Simulation summary

With DFT (r2SCAN), we obtain for the (110) surface of chalcopyrite ZnSnAs2 (space group I-42d) (8.3 Å film) an E_vac − E_CBM of 4.41 eV.